{"formula": "(101) surface of α-cristobalite SiO₂ with a single-silanol density of 4.9 nm⁻²", "case": "etch step (*O)SiF3 + H2(g) → *OH + SiHF3(g) (H2 breaking the last Si-O back bond; once the site has reacted with 2 HF), supercell cross-section 1.63 nm²", "xc": "HSE06-D3(BJ)//r2SCAN+rVV10 with a CCSD(T) cluster correction", "remark": "not checked against measurements", "binding energy of the reactant to the surface (negative if bound) [eV]": -0.08, "energy of the separated products relative to the separated reactants [eV]": 1.24, "ΔE (separated reactants → adsorbed products) [eV]": 1.00, "E_des of the gaseous product [eV]": 0.23}
{"formula": "Ge-substituted rutile TiO₂ (1 Ge_Ti per 8-f.u. cell)", "case": "(110)-oriented film under +2% biaxial strain, space group C2/m", "xc": "r2SCAN+rVV10", "remark": "not checked against measurements; for one orientation of the dopants", "deformation energy vs. the unstressed lattice [meV per formula unit]": 37.7, "mean in-plane stress σ∥ (tension positive) [GPa]": 8.8}
{"formula": "gaseous BFCl", "case": "name: chlorofluoroboron", "xc": "ωB97M-V//ωB97X-D3(BJ)", "remark": "not checked against measurements", "vertical ionization energy [eV]": 9.33, "vertical electron affinity EA_v [eV]": 0.82, "electron affinity (adiabatic) [eV]": 1.47, "first VDE of the corresponding monoanion [eV]": 2.39}
{"formula": "isolated neutral Te–Ta diatomic system", "case": "lowest-energy state found, separate α and β spatial orbitals", "xc": "scalar-relativistic PBE0", "remark": "unlike r2SCAN's", "number of spin-up minus spin-down electrons with the atoms 0.4 Å apart": 3, "number of spin-up minus spin-down electrons with the atoms 2.2 Å apart": 3}
{"formula": "subsurface interstitial F under the Al/Sc-terminated Al3Sc(111) surface", "case": "1.1 F atoms/nm², most stable site up to 2.15 Å deep", "xc": "rev-vdW-DF2", "height of F relative to the top atomic plane of the clean surface [Å]": -1.26, "shortest F–Al distance [Å]": 1.94, "shortest F–Sc distance [Å]": 2.28, "Bader net atomic charge Q(F) [e]": -1.05}
{"formula": "BaO₃Ti", "sg": "No. 99", "case": "(100) facet, tetragonal perovskite structure, 15.9 Å slab, relaxed in the 1×1 cell, cut between atomic planes 1.99 Å apart, with Ti and O outermost on one side and Ba and O on the other, on the side cut with Ba and O outermost, for the Ti atom 1.88 Å below the outermost atom", "xc": "r2SCAN", "remark": "in r2SCAN the structure is unstable, or nearly so, even before it's strained; may depend on the slab's thickness", "z − z_bulk (z along the outward surface normal) [Å]": 0.05, "displacement parallel to the surface from the ideal bulk site [Å]": 0.01, "Bader charge [e]": 2.28, "closest Ti-O contact [Å]": 1.859}
{"formula": "the reaction RuH* → Ru* + H* on Ru/Si-terminated CsCl-type RuSi(110)", "xc": "RPBE//rev-vdW-DF2", "energy barrier for the surface reaction from the adsorbed initial state [eV]": 0.47}
{"formula": "cyclo[CCHCHCHCH] adsorbed on Al-terminated RuAl(100)", "xc": "r2SCAN+rVV10//rev-vdW-DF2", "remark": "the same calculation in rev-vdW-DF2 missed its lab check", "energy of formation from CH₄(g) and H₂(g) [eV]": 6.23}